crystal  functional  remark  harmonic free energy of adsorption at 10 Pa and 200 °C [eV]  harmonic free energy of adsorption at 10 Pa and 300 °C [eV]  harmonic free energy of adsorption at 10 Pa and 400 °C [eV]
SiH$_3$OC(CH$_3$)(CHC(CH$_3$)(O))/Ir(100)  optB88-vdW//rev-vdW-DF2  the same calculation in rev-vdW-DF2 missed its lab check on binding energies; a lower, chelated state may have been missed  -0.59  -0.28  0.03